Calculated properties

crystal; space group; case; functional; remark; result
alpha-alumina; No. 167; pair made of interstitial oxygen and hydrogen in an interstitial position, charge -1, C1 symmetry, local vibrational mode: the 3rd highest of 5, shared by the defect's O and H; DFT (r2SCAN); -; "ν_harm(¹⁸O) − ν_harm(¹⁶O) for isotopic substitution of the defect O -6.8 cm⁻¹; Δω_harm (¹⁶O → ¹⁸O at an O site 0.99 Å from the defect H) -11.0 cm⁻¹"
4H-silicon carbide; -; pair made of oxygen in an interstitial position and a carbon-on-silicon antisite defect, 4H polytype, charge 0, C1 symmetry, local vibrational mode: the 5th highest of 6, in a phonon gap; DFT (r2SCAN); its lab check passed, but had no case like this; "ν_harm(¹⁸O) − ν_harm(¹⁶O) for isotopic substitution of the defect O -1.1 cm⁻¹; Δω_harm (¹²C→¹³C at defect C) -4.0 cm⁻¹"
silicon-I; -; pair made of fluorine in an interstitial position and a substitutional carbon atom, charge -1, Cs but nearly C2v symmetry, local vibrational mode: the 2nd highest of 3; DFT (r2SCAN); -; Δω_harm (¹²C→¹³C at defect C) -20.2 cm⁻¹
low quartz (silica); -; pair made of magnesium replacing silicon and boron replacing silicon, charge 0, C1 symmetry, local vibrational mode: the 2nd highest of 4; DFT (r2SCAN); its lab check passed, but had no case like this; harmonic vibrational frequency shift on substituting ¹⁰B for the defect's ¹¹B 34.3 cm⁻¹
hexagonal gallium nitride; -; pair made of oxygen replacing nitrogen and beryllium replacing gallium, charge 0, C3v symmetry, local vibrational mode: the 3rd highest of 4, 2-fold degenerate, in a phonon gap; DFT (r2SCAN); its lab check passed, but had no case like this; ν_harm(¹⁸O) − ν_harm(¹⁶O) for isotopic substitution of the defect O -4.1 cm⁻¹
baddeleyite-type hafnium oxide; -; pair made of nitrogen in an interstitial position and niobium replacing hafnium, charge +4, C1 symmetry, local vibrational mode: the 2nd highest of 2; DFT (r2SCAN); "its lab check passed, but had no case like this; may lie within the host's longitudinal optical band"; "ν_harm(¹⁵N) − ν_harm(¹⁴N) for isotopic substitution of the defect N -12.7 cm⁻¹; Δω_harm (¹⁶O → ¹⁸O at an O site 1.40 Å from the defect N) -7.5 cm⁻¹"
beta-silicon nitride; -; pair made of germanium replacing silicon and carbon replacing silicon, charge 0, Cs symmetry, local vibrational mode: the 3rd highest of 4, in a phonon gap; DFT (r2SCAN); "its lab check passed, but had no case like this; may lie within the host's longitudinal optical band"; Δω_harm (¹²C→¹³C at defect C) -9.1 cm⁻¹